Calculated properties

amorphous SiO₂ with 4.1 OH per 100 Å² of surface, bis(2,4-dimethylpentadienyl)ruthenium adsorbed, 1.45 nm² periodic slab model
functional: optB88-vdW//r²SCAN+rVV10
remark: not checked against measurements; one patch of a glass that a learned potential made; the slab has a lower form
molecular adsorption energy (negative if bound): -1.51 eV

amorphous Si₃N₄ with 4.3×10¹⁴ cm⁻² NH₂ and 4.3×10¹⁴ cm⁻² NH, tetrakis(dimethylamido)hafnium adsorbed on a full inhibitor layer of butyltrihydroxysilane (bound by Si(nBu)(OH)3 + NH2* → SiC4H11O3* + NH3; 3.4 per nm²), less one molecule per cell,, 1.16 nm² periodic slab model
functional: HSE06-D3(BJ)//r²SCAN+rVV10
remark: not checked against measurements; one patch of a glass that a learned potential made; the reference layer relaxed to a lower form; the slab has a lower form
molecular adsorption energy (negative if bound): -1.27 eV

bare (110) face of tungsten, MoCl5 adsorbed on a full inhibitor layer of bis(dimethylamino)dimethylsilane (bound by SiMe2(NMe2)2 → SiC4H12N* + C2H6N*; 1.3 per nm²), less one molecule per cell,, 1.48 nm² periodic slab model
functional: optB88-vdW//r²SCAN+rVV10
remark: not checked against measurements
molecular adsorption energy (negative if bound): -5.98 eV

bare (0001) face of ruthenium, tricarbonyl(trimethylenemethane)ruthenium adsorbed on a full inhibitor layer of CF3COOH (bound by CF3COOH → C2O2F3* + ½ H2; 6.3 per nm²), less one molecule per cell,, 1.57 nm² periodic slab model
functional: rev-vdW-DF2//r²SCAN+rVV10
remark: not checked against measurements
molecular adsorption energy (negative if bound): -0.25 eV